Computed values

According to DFT-PBEsol, wurtzite GaN with Gd on 33.3% of the cation sites ((0001) film at +1% biaxial strain, one quasi-random Ga32Gd16N48 cell, uniform polarization reversal through the layered hexagonal structure) (remark: the same calculation in r2SCAN+rVV10 missed its lab check; real films switch at far lower fields) has an E$_{c}$,int from the path's maximum slope, forward direction of 26.0 MV/cm and an intrinsic E$_{c}$ from the steepest slope of the path (backward) of 26.5 MV/cm. According to r2SCAN+rVV10, wurtzite-type Al$_{0.67}$Sc$_{0.33}$N doped with hafnium on 2.08% of the cation sites and carbon on 2.08% of the anion sites (stress-free, one quasi-random Al31Sc16HfCN47 cell, uniform polarization reversal through the layered hexagonal structure) (remark: this method missed its lab check; real films switch at far lower fields) has an E$_{c}$,int from the path's maximum slope, forward direction of 12.0 MV/cm and an intrinsic E$_{c}$ from the steepest slope of the path (backward) of 11.0 MV/cm. According to DFT-r2SCAN, polar o-HfO$_{2}$ co-doped with cation-site Al (6.25%) and anion-site H (3.12%) (stress-free, one quasi-random Hf30Al2O62H2 cell, uniform polarization reversal with the polar and spacer layers swapping roles) (remark: the same calculation in r2SCAN+rVV10 missed its lab check; another path to the same state is lower; real films switch at far lower fields) has an E$_{c}$,int from the path's maximum slope, forward direction of 14.7 MV/cm and an intrinsic E$_{c}$ from the steepest slope of the path (backward) of 8.7 MV/cm. According to DFT-PBEsol, polar orthorhombic (Pca21) ZrO2 with Se on 3.12% of the anion sites (stress-free, Zr32O62Se2 cell, uniform polarization reversal through the tetragonal structure) (remark: the same calculation in r2SCAN+rVV10 missed its lab check; the tetragonal structure is no minimum here, so the path may pass by others; real films switch at far lower fields) has an E$_{c}$,int from the path's maximum slope, forward direction of 12.5 MV/cm and an intrinsic E$_{c}$ from the steepest slope of the path (backward) of 13.0 MV/cm. According to DFT (LDA), europium-doped Hf$_{0.5}$Zr$_{0.5}$O$_{2}$ in the polar Pca2_1 phase, Eu on 6.25% of cation sites with compensating V_O on 1.56% of O sites (stress-free, one quasi-random Hf15Zr15Eu2O63 cell, uniform polarization reversal with the polar and spacer layers swapping roles) (remark: the same calculation in r2SCAN+rVV10 missed its lab check; real films switch at far lower fields) has an E$_{c}$,int from the path's maximum slope, forward direction of 9.8 MV/cm and an intrinsic E$_{c}$ from the steepest slope of the path (backward) of 6.7 MV/cm. According to r2SCAN+rVV10, polar orthorhombic (Pca21) Hf0.25Zr0.75O2 with Sc on 12.5% of the cation sites and compensating vacancies on 3.12% of the O sites (stress-free, one quasi-random Zr21Hf7Sc4O62 cell, uniform polarization reversal with oxygen crossing the cation planes, through Pbcm) (remark: this method missed its lab check; real films switch at far lower fields) has an E$_{c}$,int from the path's maximum slope, forward direction of 17.8 MV/cm and an intrinsic E$_{c}$ from the steepest slope of the path (backward) of 18.7 MV/cm. According to DFT (LDA), polar orthorhombic Hf$_{0.5}$Zr$_{0.5}$O$_{2}$ (space group Pca2_1) with 12.5% of the cations replaced by Y and 6.25% by W (stress-free, one quasi-random Hf13Zr13Y4W2O64 cell, uniform polarization reversal with the polar and spacer layers swapping roles) (remark: the same calculation in r2SCAN+rVV10 missed its lab check; real films switch at far lower fields) has an E$_{c}$,int from the path's maximum slope, forward direction of 10.7 MV/cm and an intrinsic E$_{c}$ from the steepest slope of the path (backward) of 7.2 MV/cm. At the DFT-PBEsol level, gadolinium-doped Hf$_{0.5}$Zr$_{0.5}$O$_{2}$ in the polar Pca2_1 phase, Gd on 12.5% of cation sites with compensating V_O on 3.12% of O sites ((001) film at +2% biaxial strain, one quasi-random Hf14Zr14Gd4O62 cell, uniform polarization reversal with oxygen crossing the cation planes, through Pbcm) (remark: the same calculation in r2SCAN+rVV10 missed its lab check; real films switch at far lower fields) shows an E$_{c}$,int from the path's maximum slope, forward direction of 17.4 MV/cm and an intrinsic E$_{c}$ from the steepest slope of the path (backward) of 26.9 MV/cm. According to DFT-r2SCAN, wurtzite ZnO with 8.33% of the anions replaced by Se (stress-free, Zn48O44Se4 cell, uniform polarization reversal through the layered hexagonal structure) (remark: the same calculation in r2SCAN+rVV10 missed its lab check; real films switch at far lower fields) has an E$_{c}$,int from the path's maximum slope, forward direction of 24.8 MV/cm and an intrinsic E$_{c}$ from the steepest slope of the path (backward) of 24.8 MV/cm. At the r2SCAN+rVV10 level, polar orthorhombic (Pca21) Hf0.5Zr0.5O2 with Sr on 3.12% of the cation sites and compensating vacancies on 1.56% of the O sites ((111) film at 0% biaxial strain, one quasi-random Zr16Hf15SrO63 cell, uniform polarization reversal through the tetragonal structure) (remark: this method missed its lab check; real films switch at far lower fields) shows an E$_{c}$,int from the path's maximum slope, forward direction of 10.9 MV/cm and an intrinsic E$_{c}$ from the steepest slope of the path (backward) of 8.4 MV/cm. According to DFT (LDA), polar orthorhombic HfO$_{2}$ (space group Pca2_1) with 6.25% of the cations replaced by Y and 6.25% by Nb ((001) film at +2% biaxial strain, one quasi-random Hf28Y2Nb2O64 cell, uniform polarization reversal with oxygen crossing the cation planes, through Pbcm) (remark: the same calculation in r2SCAN+rVV10 missed its lab check; real films switch at far lower fields) has an E$_{c}$,int from the path's maximum slope, forward direction of 16.4 MV/cm and an intrinsic E$_{c}$ from the steepest slope of the path (backward) of 16.5 MV/cm. According to DFT-r2SCAN, polar o-phase HfO$_{2}$ (Pca21, No. 29) with anion-site fractions of 3.12% N and 3.12% H (stress-free, Hf32O60N2H2 cell, uniform polarization reversal with oxygen crossing the cation planes, through Pbcm) (remark: the same calculation in r2SCAN+rVV10 missed its lab check; real films switch at far lower fields) has an E$_{c}$,int from the path's maximum slope, forward direction of 19.6 MV/cm and an intrinsic E$_{c}$ from the steepest slope of the path (backward) of 19.2 MV/cm. At the r2SCAN+rVV10 level, wz-GaN with a cation-site In concentration of 8.33% ((0001) film at +3% biaxial strain, one quasi-random Ga44In4N48 cell, uniform polarization reversal through the layered hexagonal structure) (remark: this method missed its lab check; real films switch at far lower fields) shows an E$_{c}$,int from the path's maximum slope, forward direction of 34.0 MV/cm and an intrinsic E$_{c}$ from the steepest slope of the path (backward) of 33.9 MV/cm. According to r2SCAN+rVV10, polar orthorhombic (Pca21) ZrO2 with S on 6.25% of the anion sites (stress-free, Zr32O60S4 cell, uniform polarization reversal with the polar and spacer layers swapping roles) (remark: this method missed its lab check; real films switch at far lower fields) has an E$_{c}$,int from the path's maximum slope, forward direction of 13.6 MV/cm and an intrinsic E$_{c}$ from the steepest slope of the path (backward) of 4.8 MV/cm. According to r2SCAN+rVV10, Si-doped polar orthorhombic Hf$_{0.75}$Zr$_{0.25}$O$_{2}$ (Pca2₁) with Si on 3.12% of cation sites (stress-free, one quasi-random Hf23Zr8SiO64 cell, uniform polarization reversal with the polar and spacer layers swapping roles) (remark: this method missed its lab check; another path to the same state is lower; real films switch at far lower fields) has an E$_{c}$,int from the path's maximum slope, forward direction of 13.4 MV/cm and an intrinsic E$_{c}$ from the steepest slope of the path (backward) of 13.5 MV/cm. At the DFT (LDA) level, wurtzite AlN with Ca on 16.7% of the cation sites and Ti on 16.7% of the cation sites ((0001) film at +1% biaxial strain, one quasi-random Al32Ca8Ti8N48 cell, uniform polarization reversal through the layered hexagonal structure) (remark: the same calculation in r2SCAN+rVV10 missed its lab check; real films switch at far lower fields) shows an E$_{c}$,int from the path's maximum slope, forward direction of 23.5 MV/cm and an intrinsic E$_{c}$ from the steepest slope of the path (backward) of 21.9 MV/cm. At the DFT (LDA) level, wurtzite GaN with Ca on 8.33% of the cation sites and Nb on 4.17% of the cation sites (stress-free, one quasi-random Ga42Ca4Nb2N48 cell, uniform polarization reversal through the layered hexagonal structure) (remark: the same calculation in r2SCAN+rVV10 missed its lab check; real films switch at far lower fields) shows an E$_{c}$,int from the path's maximum slope, forward direction of 31.9 MV/cm and an intrinsic E$_{c}$ from the steepest slope of the path (backward) of 33.0 MV/cm. At the DFT-PBEsol level, Pca2₁ Hf$_{0.5}$Zr$_{0.5}$O$_{2}$:N (3.12% anion-site substitution, 1.56% of O sites vacant for charge compensation) ((111) film at +2% biaxial strain, one quasi-random Hf16Zr16O61N2 cell, uniform polarization reversal through the tetragonal structure) (remark: the same calculation in r2SCAN+rVV10 missed its lab check; real films switch at far lower fields) shows an E$_{c}$,int from the path's maximum slope, forward direction of 9.8 MV/cm and an intrinsic E$_{c}$ from the steepest slope of the path (backward) of 6.5 MV/cm. At the DFT (LDA) level, ZnO (wurtzite), Si content 4.17% of cation sites, compensating cation vacancies 4.17% of cation sites (stress-free, one quasi-random Zn44Si2O48 cell, uniform polarization reversal through the layered hexagonal structure) (remark: the same calculation in r2SCAN+rVV10 missed its lab check; real films switch at far lower fields) shows an E$_{c}$,int from the path's maximum slope, forward direction of 19.2 MV/cm and an intrinsic E$_{c}$ from the steepest slope of the path (backward) of 19.1 MV/cm. At the DFT-PBEsol level, polar orthorhombic (Pca21) HfO2 with Ba on 6.25% of the cation sites and Ta on 12.5% of the cation sites (stress-free, one quasi-random Hf26Ta4Ba2O64 cell, uniform polarization reversal through the tetragonal structure) (remark: the same calculation in r2SCAN+rVV10 missed its lab check; the tetragonal structure is no minimum here, so the path may pass by others; real films switch at far lower fields) shows an E$_{c}$,int from the path's maximum slope, forward direction of 12.6 MV/cm and an intrinsic E$_{c}$ from the steepest slope of the path (backward) of 14.7 MV/cm. According to DFT-r2SCAN, wurtzite ZnO co-doped with Na (8.33% of cation sites) and Y (8.33% of cation sites) (stress-free, one quasi-random Zn40Na4Y4O48 cell, uniform polarization reversal through the layered hexagonal structure) (remark: the same calculation in r2SCAN+rVV10 missed its lab check; real films switch at far lower fields) has an E$_{c}$,int from the path's maximum slope, forward direction of 12.5 MV/cm and an intrinsic E$_{c}$ from the steepest slope of the path (backward) of 11.7 MV/cm. According to DFT-r2SCAN, polar orthorhombic Hf$_{0.5}$Zr$_{0.5}$O$_{2}$ (space group Pca2_1) with 3.12% of the cations replaced by Sr and 3.12% by W (stress-free, one quasi-random Hf15Zr15SrWO64 cell, uniform polarization reversal through the tetragonal structure) (remark: the same calculation in r2SCAN+rVV10 missed its lab check; probably an upper bound; real films switch at far lower fields) has an E$_{c}$,int from the path's maximum slope, forward direction of 9.8 MV/cm and an intrinsic E$_{c}$ from the steepest slope of the path (backward) of 8.8 MV/cm. According to r2SCAN+rVV10, wurtzite GaN co-doped with Zn (16.7% of cation sites) and Si (16.7% of cation sites) ((0001) film at -2% biaxial strain, one quasi-random Ga32Zn8Si8N48 cell, uniform polarization reversal through the layered hexagonal structure) (remark: this method missed its lab check; real films switch at far lower fields) has an E$_{c}$,int from the path's maximum slope, forward direction of 53.5 MV/cm and an intrinsic E$_{c}$ from the steepest slope of the path (backward) of 55.5 MV/cm. According to r2SCAN+rVV10, praseodymium-doped HfO$_{2}$ in the polar Pca2_1 phase, Pr on 12.5% of cation sites with compensating V_O on 3.12% of O sites (stress-free, one quasi-random Hf28Pr4O62 cell, uniform polarization reversal with oxygen crossing the cation planes, through Pbcm) (remark: this method missed its lab check; the polar phase is strongly distorted; includes an atom's hop to another site; real films switch at far lower fields) has an E$_{c}$,int from the path's maximum slope, forward direction of 17.1 MV/cm and an intrinsic E$_{c}$ from the steepest slope of the path (backward) of 18.1 MV/cm.